Task: estimate the DFT (r2SCAN) result for a dilute Si solute in W (Im-3m) (remark: it replaces W).
Answer: heat of solution from its element 0.47 eV, heat of solution at saturation 0.95 eV, change of volume -3.4 Å³ per solute atom and strongest binding with a neighbouring vacancy 0.37 eV

Q: What does DFT (r2SCAN) give for the (010) surface of CdZnS2 (Pmc21) (ending in CdS over Zn)?
A: The outer atoms move out from slab middle (S) is 0.17 Å and the outer atoms move out from slab middle (Cd) is -0.54 Å.

Task: estimate the hybrid DFT (HSE06) result for a (111)-oriented surface of alpha-Li2O (terminated by Li over O, from the bulk band edges).
Answer: electron affinity -1.88 eV

Q: What does r2SCAN with HSE06 band edges give for the Sn_In defect in monoclinic In2Cu2TeS3 (C2, No. 5) (at the defect's most favorable μ limit)?
A: The formation energy with Fermi level at valence band top (charge +1) is -0.16 eV, the formation energy with Fermi level at valence band top (charge 0) is 0.70 eV and the formation energy with Fermi level at valence band top (charge -1) is 1.69 eV.

Q: What does DFT (r2SCAN) give for a (20-1)-oriented surface of monoclinic WCa2O5 (C2, No. 5) (terminated by Ca over O, from the bulk band edges)?
A: The ionization energy is 5.55 eV.

Q: What does r2SCAN+rVV10 with HSE06 band edges give for the H_i defect in tetragonal Al2CuAgTe4 (I-42m, No. 121) (at the defect's most favorable μ limit)?
A: The formation energy with Fermi level at valence band top (charge +1) is 1.36 eV and the formation energy with Fermi level at valence band top (charge -1) is 2.22 eV.

Q: What does DFT (r2SCAN) give for a (211)-oriented surface of tetragonal SrTe3O8 (P4_2/m, No. 84) (terminated by a half-occupied layer of O over Te (out of TeO), O (out of TeO), a half-occupied layer of O and SrO)?
A: The surface energy is 0.70 J/m2.

Task: estimate the r2SCAN+rVV10 result for the (100) surface of Rb3BiSe3 (P213) (ending in Se over Rb, from the bulk band edges).
Answer: ionization energy 4.34 eV

Task: estimate the DFT (r2SCAN) result for the Al_Si–N_O complex in tetragonal HfSiO4 (I4_1/amd, No. 141) (remark: Al_Si–N_O(+4) has rearranged away from the named sites).
Answer: transition level above valence band (+4/+3) 0.31 eV

Q: What does DD-RSH-CAM give for the O_Sb defect in cubic Al4SbAs3 (P-43m, No. 215)?
A: The transition level above valence band (+1/0) is 1.38 eV, the transition level below conduction band (+1/0) is 0.09 eV, the transition level above valence band (0/-1) is 1.39 eV and the transition level below conduction band (0/-1) is 0.09 eV.

Task: estimate the r2SCAN with HSE06 band edges result for the Va_O defect in rhombohedral Ba3As2O8 (R-3m, No. 166) (lattice site 18h, frac. coords 0.16 0.84 0.57, in the growth limit where the defect forms most readily) (remark: further charges may be stable).
Answer: formation energy with Fermi level at valence band top (charge +2) -4.57 eV, formation energy with Fermi level at valence band top (charge +1) -1.75 eV and formation energy with Fermi level at valence band top (charge 0) 0.29 eV

Task: estimate the r2SCAN with HSE06 band edges result for the Be_B defect in rhombohedral Ba6SrZrB6O18 (R-3, No. 148).
Answer: unpaired electrons (charge +1) 0.00, unpaired electrons (charge 0) 1 and unpaired electrons (charge -1) 0.00

Task: estimate the hybrid DFT (HSE06) result for the (10-14) surface of La2FeAlO6 (R-3) (ending in 2 O over La2FeAlO2, from the bulk band edges).
Answer: ionization energy 6.96 eV

Task: estimate the DFT (r2SCAN) result for the (100) surface of UV2Al20 (Fd-3m) (ending in 4 Al over Al).
Answer: work function 4.35 eV

Q: What does hybrid DFT (HSE06) give for the Cl_S defect in monoclinic SiS2 (P2_1/c, No. 14) (atomic position 4e: 0.25, 0.14, 0.49)?
A: The transition level above valence band (+1/-1) is 2.57 eV and the transition level below conduction band (+1/-1) is 1.51 eV.

Q: What does hybrid DFT (HSE06) give for Al on Ti's site in rhombohedral BaTiO3 (R3m) (remark: further charges may be stable)?
A: The transition level above valence band (+1/-1) is 0.91 eV and the transition level below conduction band (+1/-1) is 3.29 eV.

Q: What does r2SCAN with HSE06 band edges give for the F_O defect in monoclinic V3LaO9 (P2_1/m, No. 11) (Wyckoff 4f, x = 0.28, y = 0.11, z = 0.78)?
A: The zero phonon line (hole capture at charge 0) is 2.44 eV, the relaxation energy (hole capture at charge 0) is 0.86 eV, the mean phonon energy (hole capture at charge 0) is 79 meV, the lower bound on the Huang Rhys factor (hole capture at charge 0) is 10.9, the classical barrier to nonradiative capture (hole capture at charge 0) is 0.72 eV and the emission peak if radiative (hole capture at charge 0) is 1.58 eV.

Q: What does r2SCAN with HSE06 band edges give for the Si_B defect in orthorhombic WYB4 (Pbam, No. 55) (lattice site 4h, frac. coords 0.21 0.81 0.5, in the growth limit where the defect forms most readily)?
A: The formation energy with Fermi level at valence band top (charge +1) is 0.74 eV and the formation energy with Fermi level at valence band top (charge 0) is 1.16 eV.

Task: estimate the r2SCAN+rVV10 with HSE06 band edges result for the Mg_In defect in monoclinic Sn2InBi3Se8 (C2/m, No. 12).
Answer: transition level above valence band (0/-1) 0.00 eV and transition level below conduction band (0/-1) 0.65 eV

Task: estimate the DFT (r2SCAN) result for the (001) surface of UMn2Ge2 (I4/mmm) (ending in half a plane of U over Ge).
Answer: work function 3.04 eV

Q: What does r2SCAN+rVV10 give for the (10-1) surface of Sn2Se3S (P-1) (ending in Se (out of Sn2Se3) over S, Sn2Se2 (out of Sn2Se3) and Sn2Se3)?
A: The filled surface states above valence top is 0.11 eV and the tensile surface stress averaged over directions is 0.5 N/m.

Q: What does hybrid DFT (HSE06) give for a (001)-oriented surface of monoclinic BiBaBS4 (C2/m, No. 12) (terminated by 2 S over B, from the bulk band edges)?
A: The electron affinity is 3.59 eV.

Task: estimate the hybrid DFT (HSE06) result for the Va_O defect in monoclinic V2Nb2SrO11 (Cm, No. 8) (site multiplicity 4, Wyckoff letter b, coordinates 0.47, 0.26, 0.74) (remark: further charges may be stable; By its imaginary polar vibration the perfect crystal would distort at 0 K, and these numbers are for the undistorted form).
Answer: transition level above valence band (+2/+1) 3.12 eV and transition level below conduction band (+2/+1) 0.58 eV

Task: estimate the r2SCAN with HSE06 band edges result for the N_O defect in orthorhombic Ti2PtBa4O10 (Cmce, No. 64) (Wyckoff position 16g (0.23, 0.11, 0.96)).
Answer: unpaired electrons (charge +1) 2, unpaired electrons (charge 0) 1 and unpaired electrons (charge -1) 0.00